First-principles data

Compound	Symmetry	Case	Method	Remark	Result
amorphous Si$_3$N$_4$ with surface densities of 4.3 NH$_2$ and 4.3 NH per nm²	-	reaction [CHO2]* + Mo(CO)6 → [CHO2]Mo(CO)5* + CO at a full inhibitor layer of HCOOH (bound by HCOOH + NH2* → CHO2* + NH3; 4.3 per nm²), A = 1.16 nm², P = 10 Pa	transition-state theory on optB88-vdW//r²SCAN+rVV10	not checked against measurements; its edge-sharing tetrahedra may be unusually reactive; one patch of a glass that a learned potential made; the separated products may be too high; the slab has a lower form; with estimated vibrations	common logarithm of k$_{des}$ in s⁻¹ for the volatile product at 250 °C 12.4
a free-standing (111) film of 5 cation layers cut from monoclinic (P21/c) HfO2	-	with 1 × (O replaced by 2 Cl) on each face per 49 Å² cell	r²SCAN+rVV10	not checked against measurements	average Bader charge per cation in cation layer 1 from each surface, both sides averaged 2.62 e; average Bader charge per cation in cation layer 2 from each surface, both sides averaged 2.65 e; average Bader charge per cation in cation layer 3 from each surface, both sides averaged 2.65 e
CaF2	Fm-3m	interstitial Li, in the growth that favours it most, with chemical potentials relative to the elements of 0 eV for Li	r²SCAN with HSE06 band edges	a lower state may be missing; not checked against measurements	ΔE$_f$(q = +1) with the Fermi energy at the VBM -6.03 eV; formation energy with the Fermi level at midgap -1.31 eV
loss of one H atom from adsorbed CHC to the Ru(0001) surface, leaving C2* and H*	-	-	RPBE//rev-vdW-DF2	-	barrier height from the adsorbed reactant to the transition state 1.37 eV
amorphous SiO2 with 4.1 OH per nm²	-	reaction [C4H7O2]* + Mo(CO)6 → [C4H7O2]Mo(CO)5* + CO at a full inhibitor layer of butanoic acid (bound by nPrCOOH + OH* → C4H7O2* + H2O; 3.4 per nm²), less one molecule per cell,, 1.45 nm² cell, gas at 10 Pa	transition-state theory on HSE06-D3(BJ)//r²SCAN+rVV10	not checked against measurements; a higher saddle may lie on the way; an unconfirmed saddle; one patch of a glass that a learned potential made; the slab has a lower form; with estimated vibrations	k$_B$ T² d ln k/dT for the reaction from the adsorbed state at 250 °C 1.30 eV; log10 of the forward rate constant from the adsorbed state (s⁻¹) at 250 °C 0.5; base-10 logarithm of the reverse rate coefficient in s⁻¹ at 250 °C 10.5; log10 γ (γ = reaction probability per collision) at 250 °C -9.7
a free-standing (100) film of 4 cation layers cut from monoclinic (P21/c) ZrO2	-	bare	HSE06 on r²SCAN+rVV10 geometries	not checked against measurements; the k-mesh can miss a band edge	IP (average of both sides) 8.25 eV; mean of the top- and bottom-surface EAs 3.22 eV; theoretical energy gap (counting any surface states) 5.03 eV
the gas-phase reaction Si(OCH3)3(CH2CH2CH3) + SiH(OSiH3)3 → SiH(OCH3)2(CH2CH2CH3) + Si(OCH3)(OSiH3)3	-	second reactant: a molecular model of a hydride; surface modeled: silica	transition-state theory with Eckart tunneling on ωB97M-V//ωB97X-D3(BJ)	not checked against measurements	log10 P$_{rxn}$ (per collision, T = 100 °C, high-pressure limit) -19.0; log10 P$_{rxn}$ (per collision, T = 200 °C, high-pressure limit) -16.7; log10 P$_{rxn}$ (per collision, T = 300 °C, high-pressure limit) -15.1; log10 P$_{rxn}$ (per collision, T = 400 °C, high-pressure limit) -13.9
amorphous InGaZnO$_4$ with 6.9 OH groups/nm²	-	surface O atom (bonded to Ga and In; accepting an H bond from N; 0.4 Å below the adsorbate-free surface's top heavy atom) beside reacted Ta(NMe2)5 (turned into C10H31N5Ta (with H from the slab, on Ga and O)), at a coverage of 0.86/nm²	r²SCAN ΔSCF on r²SCAN+rVV10 geometries	its lab check passed, but had no case like this; one small patch, and a learned potential made the glass; the surface is metastable, as it has a lower form; other products may be lower	O 1s binding energy (referenced to the vacuum level of the adsorbate-free surface, calibrated to one measured line) 534.26 eV; O 1s CLS relative to the substrate component -0.29 eV; O 1s CLS in the initial-state approximation, relative to the substrate peak -0.50 eV; final-state relaxation term in BE(O 1s) − BE(substrate O 1s) 0.21 eV
bare (110) face of molybdenum	-	reaction Hf(NMe2)4 → Hf(NMe2)3* + NMe2* (Hf(NMe2)4 = tetrakis(dimethylamido)hafnium) at a full inhibitor layer of (dimethylamino)trimethylsilane (bound by SiMe3(NMe2) → SiC5H14N* + ½ H2; 2.0 per nm²), simulation cell cross-section 1.54 nm²	r²SCAN+rVV10	not checked against measurements; the inhibitors move aside, over an unknown barrier	transition-state energy relative to the separated reactants 0.65 eV; ΔE‡ (from the adsorbed state) 1.29 eV; shift of the transition-state energy by the inhibitor, inhibited less uninhibited surface, each at its best site 3.85 eV; ΔE, separated reactants → adsorbed products 0.49 eV
bare (100) face of TiN	-	reaction [C2F3O2]* + Ru(EtCp)2 → EtCp* + [C2F3O2]Ru(EtCp)* (Ru(EtCp)2 = bis(ethylcyclopentadienyl)ruthenium) at a full inhibitor layer of CF3COOH (bound by CF3COOH → C2O2F3* + ½ H2; 5.6 per nm²), simulation cell cross-section 1.78 nm²	rev-vdW-DF2//r²SCAN+rVV10	not checked against measurements; from a constrained structure, not a true saddle	transition-state energy relative to the separated reactants 7.52 eV; ΔE‡ (from the adsorbed state) 8.22 eV
otherwise hydrogen-terminated 4H-SiC(000$\bar{1}$) surface with steps one bilayer high	-	reaction NH3(g) → NH2* + H* (dissociative adsorption; NH2 goes to the Si atom and H to the C atom) at an atom of a step's edge and a top atom bonded to it (bare Si and bare C), periodic surface cell, 2.62 nm²	r²SCAN+rVV10	-	ΔE$_{ZPE}$ of the intrinsic activation barrier (adsorbed state → TS) -0.15 eV; zero-point vibrational contribution to the energy of the activated complex, relative to the separated reactants 0.00 eV; zero-point correction to E$_{ads}$ before reaction 0.15 eV; ZPE correction to the reaction energy, separated reactants → product 0.08 eV
amorphous InGaZnO_x (In/Ga/Zn molar ratio 3/1/2)	-	In atom (neighbours O at 2.07, 2.11, 2.15, 2.19, 2.28 and 2.54 Å; nearest metal Ga at 3.12 Å; 5.23 Å from the defect) at an O vacancy (charge +1; the missing O was bonded to 3 In; nearest metals In at 2.1 Å, In at 2.3 Å, In at 3.0 Å, Zn at 3.4 Å and Zn at 3.4 Å)	HSE06 on r²SCAN geometries	not checked against measurements; a learned potential made the glass; it may ionize in a larger cell; this method's Ga and In couplings were 30 to 70% too small in two measured radicals; the isotropic part lacks core polarization; this form is never the stable one in HSE06	Fermi contact term for ¹¹⁵In 84.7 MHz; weakest principal hyperfine coupling to the indium-115 nucleus 83.3 MHz; ¹¹⁵In A-tensor principal value (middle by absolute value) 83.8 MHz; largest-magnitude principal value of the ¹¹⁵In hyperfine tensor 87.0 MHz